| formula | symmetry | theory | result |
|---|---|---|---|
| ruthenium aluminum silicide (Ru4Al3Si) | P4/mmm | DFT-r2SCAN | resistivity times mean free path along worst axis 10.1 ×10⁻¹⁶ Ω m² |
| BrEuO3Te | Pnma | DFT-r2SCAN | energy above hull 0.0 meV/atom; cohesive energy 4.32 eV/atom; density 5.31 g/cm³; formation energy with spin-orbit coupling -1.941 eV/atom |
| B7Cr3FO13 | F-43c | r²SCAN+U | field gradient Vzz (Cr) -1.78 ×10²¹ V/m²; field gradient's asymmetry (Cr) 0.00; quadrupole coupling size (Cr) 6.47 MHz; highest NQR line (Cr) 3.23 MHz; field gradient Vzz (F) 0.115 ×10²¹ V/m²; field gradient's asymmetry (F) 0.00 |
| rhombohedral tungsten(IV) sulfide | - | r²SCAN+rVV10 shifted to the HSE06 gap | calculated onset above band gap 0.72 eV; onset of direct absorption at 10 per μm 2.33 eV; direct absorption at 589 nm 0.00 per μm; efficiency of an ideal solar cell 0.5 μm thick by direct absorption 10.2 % |
| UCoAl4 | P-62m | DFT-r2SCAN | states at Fermi level with spin-orbit coupling 0.45 per eV per atom |
| intermetallic Ca2Au3In | Imm2 | DFT-r2SCAN | plasma frequency 4.79 eV; rms Fermi velocity 6.43 ×10⁵ m/s; resistivity times mean free path 15.5 ×10⁻¹⁶ Ω m²; lowest plasma frequency 4.24 eV; highest plasma frequency 5.54 eV; resistivity times mean free path along best axis 11.0 ×10⁻¹⁶ Ω m² |
| RhV2Te6 | C2/m | DFT-HSE06 | calculated band gap 0.0 eV |
| lithium thallium cadmium oxide (LiTlCdO3) | P21/m | DFT-r2SCAN | distance to the next valence band 0.00 eV |